Simulation summary

At the DFT-PBEsol level, FrMnAs (P4/nmm) shows a formation energy of -0.29 eV atom⁻¹.

According to TM, BaTaO3 (Pm-3m) has a mean atomic volume of 13.7 Å³ per atom.

At the PET-OMat-S (machine-learned potential) level, tetragonal Ta2MnCuPt12 (#139) (+1% equibiaxial strain in (001)) shows a strain energy per atom of 2.537 meV atom⁻¹ and an average in-plane stress (tensile positive) of 2.578 GPa.

At the TPSSh level, monoclinic InSH (#6) (-2% strain applied along the [001] axis) shows a calculated smallest direct gap of 2.623 eV.

According to r2SCAN0, trigonal Cd3Hg3Se5Te (#156) has a calculated smallest direct gap of 0.732 eV.

At the DFT (LDA) level, rhombohedral Ca4S3 (#166) shows a calculated E_gap of 0.00 eV.

According to DFT-r2SCAN, cubic AuGeSb (#216) (+3% strain applied along the [110] axis) has a reflectance at 589 nm of 67.04 %, a real part of the complex refractive index at 589 nm of 2.800, an optical constant k at λ = 589 nm of 4.420, a real part of the complex refractive index at 193 nm of 0.925 and an optical constant k at λ = 193 nm of 2.218.

At the revM11 level, orthorhombic Mg2ZnHgTe4 (#25) shows a calculated E_gap of 5.93 eV.